DFT results

We ran HSE on an In-for-Zn substitution in ScAg2ZnF7 (Imm2) (1 in every 4 substituted) (remark: doubtful: it includes the strain energy of another functional's geometry) and found that its substitution energy is 1.4 eV.

When Pd substituting for Ge in ZnGeO3 (Pnma) (1 in 8) is calculated with r2SCAN+rVV10+SOC, the substitution energy is 4.2 eV.